Simulation summary

According to r²SCAN, Y2HfPt4Ga3 (P-4m2) has a mean atoms-in-molecules (AIM) charge on Y of 1.82 e, a mean atoms-in-molecules (AIM) charge on Hf of 1.65 e, a mean atoms-in-molecules (AIM) charge on Pt of -1.49 e and a mean atoms-in-molecules (AIM) charge on Ga of 0.22 e. At the r²SCAN level, Ti8C4N3 (C2/m, no. 12) shows a stiffness matrix element C11 of 492 GPa, a stiffness matrix element C12 of 131 GPa, a stiffness matrix element C13 of 133 GPa, a stiffness matrix element C22 of 480 GPa, a stiffness matrix element C23 of 133 GPa and a stiffness matrix element C33 of 486 GPa. According to r2SCAN+rVV10, Rb2PbThSe4 (P2/m, no. 10) has a CBM effective mass of 0.91 m_e. At the r2SCAN+rVV10 level, Ac2Ni2Br (R-3m, no. 166) shows a per-atom electron population of the occupied Br(4p) states of 5.3 and a Br 4p-band center vs. E_F (occupied states) of -5.80 eV. According to r2SCAN+rVV10, Cs2Bi2SnS6 (C2/m, no. 12) has a V_zz at the Cs nucleus of -13.3 ×10²¹ V/m², an EFG asymmetry parameter η at the Cs site of 0.27, a Cs quadrupolar coupling magnitude of 1.10 MHz, a highest Cs NQR frequency of 0.234 MHz, a V_zz at the Bi nucleus of 3.52 ×10²¹ V/m² and an EFG asymmetry parameter η at the Bi site of 0.59. At the r²SCAN level, BaIr2Al9 (P6/mmm, no. 191) shows a V_zz at the Ba nucleus of -2.00 ×10²¹ V/m², an EFG asymmetry parameter η at the Ba site of 0.00, a Ba quadrupolar coupling magnitude of 11.4 MHz and a highest Ba NQR frequency of 5.71 MHz. At the HSE06 level, LaNb3O9 (C2, no. 5) shows a calculated band-gap energy of 3.54 eV. Experiment gives LaNb3O9 (perovskite) a band gap of 3.22 eV. At the r²SCAN level, Mn3IrSi (P213, no. 198) shows an electronic DOS at the Fermi energy of 0.43 per eV per atom. According to r²SCAN, YIr4Ge6 (I-42m, no. 121) has an ε_2^inter(3 eV) of 16 and an ε_2^inter(5 eV) of 12. At the r2SCAN + SOC level, ZnSeO3·H2O (P21/c, no. 14) shows a SOC-induced valence-band spin splitting of 0.00 meV, a spin-splitting parameter α of the valence band of 0.00 eV Å, a conduction band spin-splitting energy of 0.00 meV and a spin-splitting coefficient α_CB of 0.00 eV Å. According to r²SCAN, YScMg2 (P4/mmm, no. 123) has a (ρλ)_max (worst transport axis) of 15.1 ×10⁻¹⁶ Ω m² and a current spin polarisation P of -12 %. At the r2SCAN+rVV10 level, Cs2Ce2SnSe6 (C2/m) shows an E_hull of 75 meV/atom, a cohesive energy per atom of 4.26 eV atom⁻¹, a ρ of 4.78 g/cm3 and a formation energy with SOC of -1.541 eV atom⁻¹. According to r²SCAN, rubidium ozonide (P21/c, no. 14) has an E_hull of 42 meV/atom, a cohesive energy per atom of 2.98 eV atom⁻¹ and a ρ of 3.13 g/cm3. According to r²SCAN, Y2ScPt7P3 (I-4m2, no. 119) has an ε_2^inter(0.5 eV) of 26, an ε_2^inter(0.75 eV) of 19, an ε_2^inter(1 eV) of 22, an ε_2^inter(1.25 eV) of 28, an ε_2^inter(1.5 eV) of 23 and an ε_2^inter(2 eV) of 23. At the r²SCAN level, Mg4CuZn (I422) shows a N_3d(E_F) of Cu in states/(eV·Cu atom) of 0.053 and a N_3d(E_F) of Zn in states/(eV·Zn atom) of 0.006. According to r2SCAN shifted to the HSE06 gap, KCu2InF8 (I422, no. 97) has a refractive index for 589 nm light polarised normal to the c axis of 1.51 and a n (E ∥ c, λ = 589 nm) of 1.53.